Calculated properties

the study of adsorption in BEEF-vdW (on RPBE's structures) predicts that the (100) surface of Hf12Re5Os4Ag5 (Cmmm) (slab: large) has a BEEF-vdW ensemble standard deviation of the CO adsorption energy of 0.20 eV.
the study of adsorption in BEEF-vdW (on RPBE's structures) predicts that a Nb$_{8}$O$_{9}$N$_{7}$(-121) slab (#1) has a BEEF-vdW ensemble standard deviation of the CO adsorption energy of 0.11 eV.
the study of adsorption in BEEF-vdW (on RPBE's structures) predicts that an Ag$_{4}$TiSn$_{3}$Te$_{8}$(01-12) slab (#166) (slab: large) has a BEEF-vdW ensemble standard deviation of the CO adsorption energy of 0.14 eV.